DFT results

compound & symmetry & case & method & result & observed \\
\hline
Ba₂Mn₂SnAs₄ & Ibam, #72 & - & r2SCAN & net magnetic moment μ 0.00 μ_B/atom & - \\
hexagonal GST-225 & P-3m1, #164 & - & r2SCAN+rVV10 & atomic volume 30.2 Å³ per atom & - \\
Cs₃SbS₃ & R3c, #161 & - & r2SCAN & E_form -1.16 eV atom⁻¹ & - \\
Sb2O3 & Ama2 & - & PBE & E_form -1.28 eV atom⁻¹ & Sb4O6 (cubic, Fd-3m): formation enthalpy = -1440.6 kJ/mol (298 K) \\
Ge3Si2O10 & P-6 & - & PBE & E_form -2.04 eV atom⁻¹ & - \\
Sr₂SiSe₄ & P2₁, #4 & - & HSEsol & computed minimum direct band gap 3.39 eV; ρ 4.50 g/cm3; decomposition energy ΔE_d (compound minus competing phases) -30 meV/atom & - \\
Ga₃Al₂As₅ & Imm2, #44 & - & r2SCAN & E_form -0.52 eV atom⁻¹ & - \\
NaVO(AsO₄) & P2₁/c, #14 & - & r2SCAN & ρ 4.03 g/cm3; decomposition energy ΔE_d (compound minus competing phases) -29 meV/atom; E_coh 4.92 eV atom⁻¹ & - \\
MgFeInS₄ & P2₁/m, #11 & - & r2SCAN & computed band gap 0.89 eV & - \\
Ti₉N & P6₃22, #182 & - & r2SCAN & E_form -0.41 eV atom⁻¹ & - \\
Sr4CaCu2Hg & I4/mcm & - & r2SCAN & atomic volume 33.2 Å³ per atom & - \\
Mn₂Se₂S & C2/m, #12 & transition: Curie & r2SCAN linear response, mean field & mean-field Curie temperature from linear-response theory 610 K & - \\
Lu₃O₄I & Cmcm, #63 & - & r2SCAN & ε_∞ (r2SCAN) 4.33 & - \\
AgFeCr₄S₈ & F-43m, #216 & - & r2SCAN & E_form -0.90 eV atom⁻¹ & - \\
Na2Po & Fm-3m & - & HSE06 & computed band gap 1.99 eV & - \\
NaFe₂F₆ & C2, #5 & - & r2SCAN+U & E_form -2.69 eV atom⁻¹ & - \\
neptunium diboride (NpB₂) & P6/mmm, #191 & - & PBE & computed band gap 0.00 eV & - \\
Cu2CoO3 & Pmmn & - & r2SCAN & ρ 6.35 g/cm3 & - \\
Rb₂NiBr₆ & P2/m, #10 & - & HSE06 & computed band gap 2.60 eV & - \\
Sr₃CdPb₂ & P-3m1, #164 & - & r2SCAN & atomic volume 33.7 Å³ per atom & - \\
ytterbium orthovanadate (YbVO₄) & F-43m, #216 & - & PBEsol & Hubbard-I promotion energy of an f electron into empty conduction states 6.7 eV & - \\
GdNiSi₃ & Cmmm, #65 & - & PBE & atomic volume 16.6 Å³ per atom & - \\
Eu(OH)Cl & P3m1 & - & PBE & E_form -2.06 eV atom⁻¹ & - \\
LiTi₂Tc & Fm-3m, #225 & - & r2SCAN & atomic volume 14.9 Å³ per atom & - \\